Simulation summary

AlMo$_{3}$ (Pm$\bar{3}$n), argon interstitial (Ar$_{i}$), at 1 bar Ar, assuming no compound formation
functional: r²SCAN+rVV10 on rescaled r²SCAN geometries
remark: not checked against measurements
log10 of the solubility in Ar atoms per host atom (100 °C): -177.5
log10 of the solubility in Ar atoms per host atom (400 °C): -101.5
log10 of the solubility in Ar atoms per host atom (800 °C): -66.3

amorphous phase of In-Ga-Zn-O with 1:4:1 cation stoichiometry, O atom (bonded to 1 In, 1 Ga and 1 Zn; to 2 In and 1 Ga without the defect; 3.62 Å from the defect) at interstitial H (charge -1; as a hydroxyl; nearest metals Ga at 2.4 Å, Ga at 2.5 Å, Ga at 2.6 Å, Ga at 3.0 Å and In at 3.1 Å)
functional: HSE06 on r²SCAN geometries
remark: such values missed their lab check; a learned potential made the glass; metals trap two of the electrons, and in HSE06 such forms are almost never as stable as charge +1
quadrupole coupling C_Q of ¹⁷O: 5.10 MHz

HfSSe/HfS$_{2}$ heterobilayer (top/bottom) in AbC/BaC stacking, upper layer S-Hf-Se bottom to top, anion positions in capital letters, lowest plane first, strained to remove the lattice mismatch
functional: optB86b-vdW
remark: not checked against measurements; sensitive to the choice of valence shells
energy relative to AbC AcB stacking: -1.27 meV per unit cell
interlayer spacing between the facing atomic planes: 3.024 Å

2H-AlN, rhenium incorporated on the aluminum sublattice (Re$_{Al}$), -1 charge state, S = 5/2, near-C3v symmetry
functional: DD-PBE0 on HSE06 geometries
net spin on all the Al atoms: 0.50 electrons
net spin on all the N atoms: 1.06 electrons
net spin on all the Re atoms: 3.43 electrons

amorphous phase of In-Ga-Zn-O with 3:1:1 cation stoichiometry, O atom (bonded to 4 In; 2.72 Å from the defect) at interstitial H (charge -1; as H on metal; nearest metals Ga at 1.8 Å, In at 1.9 Å, Zn at 3.0 Å, In at 3.4 Å and In at 3.4 Å)
functional: r²SCAN
remark: such values missed their lab check; a learned potential made the glass; usually not the lowest form at this charge
quadrupole coupling C_Q of ¹⁷O: 2.41 MHz
field-gradient asymmetry η: 0.20

HfO$_{2}$ (Pca2$_{1}$), lanthanum incorporated on the hafnium sublattice complexed with yttrium incorporated on the hafnium sublattice (La$_{Hf}$–Y$_{Hf}$), charge -1, spin 1/2, about C1 symmetry, nucleus: Hf with 7 O at 2.04 to 2.23 Å, 3.02 Å from the atom with the most spin
functional: HSE06
remark: this charge is never the stable one; the electron may be partly the host's own; the isotropic part lacks core polarization
isotropic ¹⁷⁷Hf hyperfine coupling a: -6.51 MHz
axial ¹⁷⁷Hf hyperfine coupling b (A∥ = a + 2b): -0.28 MHz

low-density amorphous structure of InGaZnO$_{4}$ at 4.75 grams per cubic centimetre, nearest metal to an H on metal at an O vacancy holding one H (charge +1)
functional: HSE06 on r²SCAN geometries
remark: such values missed their lab check; a learned potential made the glass; some sites include a lasting rearrangement of the glass
size of the quadrupole coupling C_Q of ⁷¹Ga (mean over 13 sites where that is Ga): 17.2 MHz
size of the quadrupole coupling C_Q of ⁷¹Ga (lowest of 13 sites where that is Ga): 8.3 MHz
size of the quadrupole coupling C_Q of ⁷¹Ga (highest of 13 sites where that is Ga): 23.0 MHz
scatter (1σ) of the size of the quadrupole coupling C_Q of ⁷¹Ga (over 13 sites where that is Ga): 4.2 MHz

clean, distorted cubic TaN(100) surface, surface N atom (bonded to 5 Ta, and to Si of the adsorbate; 0.7 Å below the adsorbate-free surface's top heavy atom) beside intact adsorbed SiF4, surface coverage 0.65 nm⁻²
functional: r²SCAN ΔSCF on r²SCAN+rVV10 geometries
remark: its lab check passed, but had no case like this; the thin slab distorts; the surface is metastable, as it has a lower form; partly dissociated, with a bond stretched by over 18%; the slab is probably too thin, so it may be 0.4 eV off
core-level N 1s binding energy (from the Fermi level, calibrated to one measured line): 397.33 eV
core-level N 1s binding-energy shift (relative to the substrate's own line): -1.09 eV
initial-state part of the N 1s shift (relative to the substrate's own line): -1.12 eV
final-state (screening) part of the N 1s shift (relative to the substrate's own line): 0.03 eV

reactant complex of the gas-phase oxidative addition Rh(C2H4)Cp + HF → RhH(C2H4)CpF, multiplicity = 1
functional: ωB97M-V//ωB97X-D3(BJ)
remark: not checked against measurements
enthalpy at 298 K relative to the separated reactants: -27.9 kJ/mol

amorphous SiO2 with 1.4 free OH per nm², etch step (*O)2SiF2 + HF(g) → (*O)SiF3 + *OH (HF breaking the Si-O back bond, with a neighbouring group of the surface as the proton's relay; once the site has reacted with 1 HF), at the Si that starts bonded to F at 1.58, F at 1.58, O at 1.59 and O at 1.60 Å, whose 1.60 Å bond breaks, 1.45 nm² cell
functional: HSE06-D3(BJ)//r²SCAN+rVV10 with a ωB97M-V cluster correction
remark: r2SCAN+rVV10 missed its lab check on barriers; in some methods the barrier is that of a needless saddle; one patch of a glass that a learned potential made; one site of one small amorphous model; other bonds change too; the surface is metastable, as it has a lower form
activation barrier (from the adsorbed state): 1.49 eV
overall barrier (largest rise from any state to a later one): 1.49 eV

near-interface H interstitial in Si$_{3}$N$_{4}$/Si(001), z = 1.5 Å into a-Si$_{3}$N$_{4}$ (z = 0 at interface 2), nearest bonded atoms 1 N at q = +1 and 1 Si at q = -1
functional: TASK
remark: one site in one model; the H stays a proton, with its electrons on the stack's own atoms; its depth differs with its charge; the same calculation in HSE06 missed its lab check
effective correlation energy U (charge 0): -1.48 eV

amorphous phase of In-Ga-Zn-O with 1:2:1 cation stoichiometry, O atom (bonded to 2 In, 1 Ga and 1 Zn; to 1 In, 1 Ga and 1 Zn without the defect; 3.73 Å from the defect) at interstitial H (charge -1; as a hydroxyl; nearest metals In at 2.5 Å, Zn at 2.6 Å, In at 2.7 Å, In at 2.7 Å and Zn at 2.8 Å)
functional: HSE06 on r²SCAN geometries
remark: such values missed their lab check; a learned potential made the glass; it may ionize in a larger cell; metals trap two of the electrons, and in HSE06 such forms are almost never as stable as charge +1; includes a lasting rearrangement of the glass
quadrupole coupling C_Q of ¹⁷O: 3.70 MHz

a-InGaO (In:Ga = 1:1), O atom (bonded to 2 In; 3.64 Å from the defect) at an O vacancy with one H 2.5 Å away (charge -1; as H on metal; the missing O was bonded to 3 In; the metals nearest to the vacant site are In at 1.6 Å, In at 1.9 Å, In at 2.2 Å, Ga at 3.2 Å and In at 3.5 Å)
functional: HSE06 on r²SCAN geometries
remark: such values missed their lab check; a learned potential made the glass; metals trap two of the electrons, and in HSE06 such forms are almost never as stable as charge +1
quadrupole coupling C_Q of ¹⁷O: 5.81 MHz

slab model of the orthorhombic Pca21 HfO$_{2}$ (111) surface (free-standing, 6 cation layers), P along c, +P face capped with 1 OH⁻ and −P face with 1 H⁺, 2 La substituting Hf plus 1 O vacancy per 45 Å² cell, dopants at the film center
functional: PBEsol on r²SCAN+rVV10 geometries
remark: not checked against measurements
solution energy (taking up hexagonal La2O3 and giving off monoclinic HfO2): 0.340 eV per La

neutral aqueous hydrolysis of SiH$_{2}$(GeH$_{3}$)–GeH$_{3}$ (a cluster mimicking SiGe) at the Si–Ge bond, with 1 more explicit water, in pure H2O, direct path bypassing any adduct
functional: PBE0-D3(BJ)/SMD//B3LYP-D4
remark: this method missed its lab check; ωB97M-V's barriers for Ge and SiGe are far above those from measured etch rates
Gibbs energy barrier at 25 °C (largest rise from the reactants or any minimum reached first): 141.6 kJ/mol
log10 of the Eyring rate per bond in s⁻¹ (25 °C, in pure water): -12.0

bare (100) face of Ge with tilted dimers in p(2×2) periodicity, one impact of a neutral 25 eV Ar atom, normal incidence aimed 1.00 Å from one Ge and 1.57 Å from another, these lying 1.6 Å and 3.0 Å below the top respectively, slab at 0 K, host's highest atom as depth zero with negative values above it
functional: r²SCAN molecular dynamics
remark: one trajectory, not a mean
kinetic energy of the projectile (at 41.8 fs): 11.46 eV
kinetic energy of the projectile (at 82.2 fs): 1.27 eV
kinetic energy of the projectile (at 165.6 fs): 2.06 eV
kinetic energy of the projectile (at 228.6 fs): 2.28 eV
kinetic energy of the projectile (at 300.6 fs): 2.53 eV

orthorhombic (Pca2_1) Hf$_{0.5}$Zr$_{0.5}$O$_{2}$(001) ferroelectric capacitor with O-terminated RuO$_{2}$(100) electrodes at zero bias, 8 cation planes thick, ordered alloy, rutile RuO2 strained to fit the film, abrupt single-domain model, polarization counted from cubic fluorite, with 1/2 N added for each outermost cation at its top interface, polarized toward the top interface
functional: r²SCAN+rVV10
remark: not checked against measurements; sensitive to spin
electric displacement field in the film's middle: 51.7 μC/cm²

O vacancy with 2 N in place of 2 O beside it near the interface of amorphous Al2O3 on monolayer MoS2, 1.5 Å from interface 1 on the amorphous Al$_{2}$O$_{3}$ side
functional: r²SCAN+rVV10
remark: one site in one model; shallow levels aren't counted; includes a wider rearrangement of the stack; a more oxidized form may be more stable; its depth differs with its charge
stable charge with the Fermi level at the VBM of monolayer MoS2: 3 e
stable charge with the Fermi level at the CBM of monolayer MoS2: 0.00 e

amorphous phase of In-Ga-Zn-O with 3:2:1 cation stoichiometry, O atom (bonded to 2 Ga and 1 Zn; 2.99 Å from the defect) at interstitial H (charge -1; as H on metal; nearest metals Zn at 1.7 Å, Zn at 1.8 Å, Ga at 3.1 Å, Zn at 3.1 Å and Ga at 3.2 Å)
functional: HSE06 on r²SCAN geometries
remark: such values missed their lab check; a learned potential made the glass; usually not the lowest form at this charge
quadrupole coupling C_Q of ¹⁷O: 6.25 MHz

monoclinic O$_{2}$Zr (P2$_{1}$/c), technetium incorporated on the zirconium sublattice (Tc$_{Zr}$), charge +2, spin 1/2, about C1 symmetry, nucleus: Zr with 7 O at 2.04 to 2.27 Å, 3.44 Å from the atom with the most spin
functional: DD-PBE0 on HSE06 geometries
remark: hardly checked against measurements for such a metal; the isotropic part lacks core polarization
axial ⁹¹Zr hyperfine coupling b (A∥ = a + 2b): -1.88 MHz

Si–Si bond scission by HF$_{2}$⁻ in water for the silicon model cluster Si(OH)$_{3}$–SiF$_{3}$, microsolvated by 3 extra waters, 1 mol/L etchant, associative route
functional: ωB97M-V/SMD//B3LYP-D4
remark: this method missed its lab check
Gibbs energy of the reactant complex relative to the separated reactants (25 °C): 4.4 kJ/mol
Gibbs energy of the first transition state relative to the separated reactants (Si-F forms, 25 °C): 25.4 kJ/mol
Gibbs energy of the first intermediate relative to the separated reactants (adduct, 25 °C): -9.3 kJ/mol
Gibbs energy of the second transition state relative to the separated reactants (Si-Si breaks, 25 °C): 8.0 kJ/mol
Gibbs energy of the second intermediate relative to the separated reactants (with the bond broken and a new group on the center, 25 °C): -26.1 kJ/mol
Gibbs energy of the third transition state relative to the separated reactants (Si-O forms and 2 H transfers, 25 °C): -12.3 kJ/mol

tetragonal PbTiO$_{3}$(001) thin film (space group P4mm) with iron (001) top and bottom electrodes shorted together, PbO-terminated film of 17 cation planes, bcc Fe electrodes coherently strained to the film, sharp interfaces, monodomain
functional: PBEsol on r²SCAN+rVV10 geometries
remark: the same calculation in HSE06 missed its lab check; carriers spilled into the film in r2SCAN+rVV10, so barriers and fields reflect a pinned band edge, not the interface; electrons in the film probably pin an interface's barrier
electron barrier (interface that the polarization points away from): 0.54 eV
electron barrier (interface that the polarization points toward): -0.07 eV
hole barrier (interface that the polarization points away from): 1.13 eV
hole barrier (interface that the polarization points toward): 1.74 eV

gaseous N2O, name: nitrous oxide
functional: binary-encounter-Bethe (BEB) theory on G0W0 levels//ωB97X-D3(BJ)
remark: not checked against measurements
total electron-impact ionization cross section at 200 eV: 3.78 Å²
total electron-impact ionization cross section at 500 eV: 2.40 Å²
total electron-impact ionization cross section at 1000 eV: 1.50 Å²

gas-phase dissociative ionization e⁻ + Sb(NMe2)2 → Sb(NMe2) + NMe2⁺ (rearranged) + 2 e⁻
functional: ωB97M-V//ωB97X-D3(BJ)
remark: not checked against measurements; a ground state's spin is unsure
thermochemical threshold energy at 0 K: 7.83 eV

surface-fluorinated bixbyite In$_{2}$O$_{3}$(111) (F coverage: 3.4 atoms/nm²), ligand transfer F* + HCOOH → HCOO* + HF, which hands HCOO to a top In atom (originally bonded to 3 O and 3 F), lateral cell area of 1.78 nm²
functional: r²SCAN+rVV10
remark: not checked against measurements; the reagent may bind far more strongly at the surface's O
adsorption energy before reaction (negative if bound): -1.04 eV

pre-reaction complex of the gas-phase protolysis InF$_{3}$ + CH$_{3}$C(O)OH → In(CH$_{3}$C(O)O)F$_{2}$ + HF, multiplicity = 1
functional: ωB97X-D3(BJ)
H-F distance (bond that the reaction forms): 1.47 Å
H-F Mayer bond order (bond that the reaction forms): 0.19

bare Mo(110), surface Mo atom (bonded to 10 Mo, and to Hf of the adsorbate; 0.1 Å below the adsorbate-free surface's top heavy atom) beside intact adsorbed Hf(OiPr)4, coverage 0.65 per nm²
functional: r²SCAN on r²SCAN+rVV10 geometries
Bader charge of Mo (ground state): -0.28 e
Bader charge of Mo (with the core hole, counting its charge): -0.74 e

Si0.5Ge0.5(100)-(2×1), with one F on each dimer atom, etch step (*Ge)(*Si)GeF2 + HF(g) → (*Si)GeF3 + *GeH (HF breaking the Ge-Ge back bond; once the site has reacted with 1 F2), at the Ge that starts bonded to F at 1.72, F at 1.78, Si at 2.40 and Ge at 2.43 Å, whose 2.43 Å bond breaks, 1.22 nm² cell
functional: HSE06-D3(BJ)//r²SCAN+rVV10 with a ωB97M-V cluster correction
remark: not checked against measurements; one random arrangement of the alloy
adsorption energy before reaction (negative if bound): -0.48 eV
reaction energy (from the separated reactants to the product): 0.06 eV

3C-CSi (F$\bar{4}$3m), carbon antisite on the silicon site complexed with oxygen incorporated on the carbon sublattice (C$_{Si}$–O$_{C}$), 3C polytype, charge +1, spin 1/2, about C3v symmetry, nucleus: C with 4 Si at 1.87 to 1.89 Å, 3.55 Å from the atom with the most spin, mean of 3 alike
functional: HSE06
isotropic ¹³C hyperfine coupling a: 7.19 MHz
axial ¹³C hyperfine coupling b (A∥ = a + 2b): 0.22 MHz
net spin on the atom (in its Voronoi cell): 0.001 electrons
net s spin on the atom (in its PAW sphere): 0.001 electrons

the reaction SiHCl3* → SiCl3* + H* on Si-terminated tetragonal MoSi2(112) precovered with 8.1 CO per nm², 1.24 nm² cell
functional: optB88-vdW//rev-vdW-DF2
remark: the same calculation in rev-vdW-DF2 missed its lab check on clean surfaces' barriers; the layer has a lower arrangement that the search missed; the surface itself rearranges; counts from the reactant's rearranged layer; the top may be too high, as its layer is in a higher form than the reactant's; may include a further rebuilding of the surface; any barrier to entering the layer is left out; only an estimate, as no saddle converged
energy of the transition state relative to the gas-phase reactant: 0.18 eV

H adatom on CH$_{3}$O-precovered, Si-terminated NbSi$_{2}$(10$\bar{1}$2) (7.8 CH$_{3}$O per nm²), simulation cell of 1.53 nm² in the surface plane
functional: optB88-vdW//rev-vdW-DF2
remark: the same calculation in rev-vdW-DF2 missed its lab check on clean surfaces; the surface itself rearranges
formation energy (against H2(g)): -0.11 eV
change in adsorption energy from the clean surface (positive if weaker): 0.31 eV

C substitution for Si at the Si-terminated CoSi$_{2}$(111) ∥ N-terminated wurtzite AlN(000$\bar{1}$) CSL interface, substitutional solute on the Si sublattice at 0.5 Å from the interfacial plane, 1.10 nm² per solute, 9:13 supercell matching, rotation 13.9°, in-plane strain in AlN of 0.7% and 0.7%
functional: r²SCAN
remark: not checked against measurements; an idealized interface, with no sites tried inside the AlN; may depend strongly on the coverage
segregation energy from a substitutional site in bulk CoSi2 (negative if bound): -0.96 eV